Calculated properties

crystal, case, method, remark, result
gaseous W(CO)5(NCMe), name: (acetonitrile)pentacarbonyltungsten, B2GP-PLYP-D3(BJ)//ωB97X-D3(BJ), not checked against measurements, first vertical ionization energy 7.54 eV; adiabatic ionization energy 7.45 eV; VEA 0.16 eV; AEA (anion consists of loosely bound fragments) 0.90 eV; VDE (anion optimizes to a loose complex of fragments) 2.67 eV
gaseous ZrF4(NH3), name: amminetetrafluorozirconium, PBE0-D3(BJ)//ωB97X-D3(BJ), not checked against measurements, first vertical ionization energy 12.52 eV; adiabatic ionisation potential (AIP) for forming the cation as weakly bound fragments 10.25 eV
amorphous HfO2 surface bearing 6.7 OH groups per nm², "reaction O-H* + HfCp(NMe2)3 → O-Hf(C5H5)(NMe2)2* + HNMe2 (HfCp(NMe2)3 = (cyclopentadienyl)tris(dimethylamido)hafnium) at a full inhibitor layer of butanethiol (bound by BuSH + OH* → C4H9S* + H2O; 3.3 per nm²), supercell area of 1.19 nm²", HSE06-D3(BJ)//r²SCAN+rVV10, not checked against measurements; one patch of a glass that a learned potential made, "transition-state energy referenced to the reactants at infinite separation 0.70 eV; activation barrier from the adsorbed state 1.58 eV; ETS(inhibited) − ETS(uninhibited), each at its best site 2.44 eV; adsorbed-product state energy with respect to the isolated reactants 0.04 eV; E(separated products) − E(separated reactants) -0.05 eV"
F-loss channel forming MoF3Cl2⁻ in DEA to gaseous MoF4Cl2, -, ωB97M-V//ωB97X-D3(BJ), not checked against measurements, thermochemical threshold at 0 K -0.79 eV
amorphous Ga-Zn oxide (Ga:Zn = 1:5), "Zn atom (bonded to 3 O; to 4 O without the defect; 2.53 Å from the defect) at an O vacancy (charge +2; the missing O was bonded to 1 Ga and 2 Zn; nearest metals Zn at 2.0 Å, Ga at 2.0 Å, Zn at 2.5 Å, Zn at 3.2 Å and Ga at 3.2 Å)", r²SCAN, such values missed their lab check; a learned potential made the glass, ⁶⁷Zn quadrupolar coupling constant C_Q 54.9 MHz; asymmetry parameter η of the electric field gradient tensor 0.06
"GaN(10-10), with one NH2 on each top Ga and one H on each top N", "reaction N-H* + N-GaMe2* → (N)2GaMe* + CH4 (later ligand exchange; following N-H* + GaMe3 → N-GaMe2* + CH4; the grafted Ga is bonded to one N and one NH2 of the surface), 0.99 nm² cell", HSE06-D3(BJ)//r²SCAN+rVV10, r2SCAN+rVV10 missed its lab check on barriers; a lower path may exist; other bonds change too, "energy barrier of the reverse surface reaction, from adsorbed products 1.25 eV"
amorphous InGaZnO4, "O atom (bonded to 3 In and 1 Zn; 2.78 Å from the defect) at an O vacancy holding one H (charge -1; as H on metal; the missing O was bonded to 3 In and 1 Ga; nearest metals Ga at 1.5 Å, Zn at 1.9 Å, Ga at 2.2 Å, Zn at 3.2 Å and Ga at 3.3 Å)", r²SCAN, "such values missed their lab check; a learned potential made the glass; metals trap two of the electrons, and in HSE06 such forms are almost never as stable as charge +1", oxygen-17 quadrupolar coupling C_Q 1.47 MHz; asymmetry parameter η of the electric field gradient tensor 0.57
adsorbed CoF2 on Si-terminated CoSi2(111), -, detailed balance with unit sticking on r²SCAN+rVV10//rev-vdW-DF2, "the same calculation in rev-vdW-DF2 missed its lab check on binding energies; some starts fell apart, so it may be short-lived", "desorption rate constant at 200 °C, log10(k/s⁻¹) -16.0; desorption rate constant at 300 °C, log10(k/s⁻¹) -10.3; desorption rate constant at 400 °C, log10(k/s⁻¹) -6.3"